Simulation summary

* Cs2SnBr2Cl2I2 (space group Fmmm): SCAN+rVV10 (remark: doubtful: it includes the strain energy of another functional's geometry) enthalpy of mixing ΔH_mix from the I4/mmm end members Cs2SnBr4I2 and Cs2SnCl4I2 3.446 meV atom⁻¹
* Cs2SnBr3ClI2 (space group Fmm2): SCAN+rVV10 (remark: doubtful: it includes the strain energy of another functional's geometry) enthalpy of mixing ΔH_mix from the I4/mmm end members Cs2SnBr4I2 and Cs2SnCl4I2 2.351 meV atom⁻¹